alpha-Co2Si(110) slab, 4.4 Å slab
functional: MACE-MPA-0 (machine-learned potential)
surface energy σ: 2.4 J m-2

TeSePtS6 (space group Cm)
functional: PET-MAD-S 1.6+D3(BJ) (machine-learned potential)
V/N: 22 Å³ per atom

zircon GdVO4, Cl_O, on 1 of 24 sublattice sites
functional: GGA-PBEsol
net spin magnetic moment per cell: 43 μ_B
maximum spin magnetic moment on a single atom: 6.880 μ_B

Mg4PtCu (space group I422)
functional: r2SCAN meta-GGA
E_f: -0.4 eV/atom